Simulation summary

AgAuN2O6 in No. 3 was studied in DD-RSH-CAM, where its calculated band-gap energy equals 5.0 eV. A (100) film of Ca2Cu2Ga (about 8 Å thick, with Cd for the outermost Ca) was studied in HISS, where its calculated band-gap energy equals 0.0 eV.